Calculated properties

Calculations on F occupying the oxygen site in underdense a-InGaZnO₄ (ρ = 5.53 g cm⁻³) (at an O site originally bonded to Ga at 1.83 Å, Zn at 1.98 Å, In at 2.16 Å, Zn at 2.49 Å) with HSE06 (relaxed in HSE06) (remark: a learned potential made the glass; not checked against measurements; one site in one model) yield an O vacancy filling energy relative to ½F₂ (q = 0 empty, q = +1 filled, E_F at the CBM, negative if exothermic) of -4.32 eV and an O vacancy filling energy relative to ½F₂ (q = +2 empty, q = +1 filled, E_F at the CBM, negative if exothermic) of -5.35 eV.